Computed values

Q: What does PET-MAD-S 1.6 (machine-learned potential) give for intermetallic Ca₆Zn₅Sn [Immm]?
A: The ΔHf is -0.3 eV atom⁻¹.

Task: estimate the LDA result for TiSnPtS4Se2 [Cm] (remark: doubtful: it includes the strain energy of another functional's geometry).
Answer: ΔHf -0.8 eV atom⁻¹

Q: What does r2SCAN+SOC give for intermetallic Li₃AcBi₂ [P3̄m1] (remark: doubtful: it includes the strain energy of another functional's geometry)?
A: The ΔHf is -0.9 eV atom⁻¹.

Q: What does r2SCAN+SOC give for K₃LaF₆ (potassium lanthanum fluoride) [C2/m] (remark: doubtful: it includes the strain energy of another functional's geometry)?
A: The ΔHf is -3.5 eV atom⁻¹.

Q: What does PET-OMat-S (machine-learned potential) give for In₅SbP₂S₃ [Pmm2]?
A: The ΔHf is -0.3 eV atom⁻¹.

Task: estimate the PET-MAD-S 1.6 (machine-learned potential) result for Zn2Sn2P3Sb [C2].
Answer: ΔHf -0.2 eV atom⁻¹

Q: What does r2SCAN+SOC give for intermetallic YAu₄Sn [P4/mmm] (remark: doubtful: it includes the strain energy of another functional's geometry)?
A: The ΔHf is -0.5 eV atom⁻¹.

Q: What does r²SCAN give for Sr₂Pd₄BiSb (strontium palladium bismuth antimonide) [C2/c]?
A: The ΔHf is -0.7 eV atom⁻¹.